DFT results

Formula & Space group & Case & Method & Remark & Result \\
\hline
Y3AsP2O12 & C222 & - & r²SCAN & doubtful & directionally averaged hole effective mass (harmonic mean) 4.363 m₀ \\
CsClF & I4/mmm & - & r2SCAN+SOC & doubtful & directionally averaged hole effective mass (harmonic mean) 8.189 m₀ \\
CrGaSe$_3$ & P2$_1$/m, monoclinic & freestanding sheet, 1 layer & rVV10 & - & directionally averaged hole effective mass (harmonic mean) 0.610 m₀; maximum spin magnetic moment on a single atom 2.930 μ_B \\
ordered Cd$_{0.75}$Hg$_{0.25}$S & Amm2, orthorhombic & - & HSE06 & - & directionally averaged hole effective mass (harmonic mean) 0.316 m₀ \\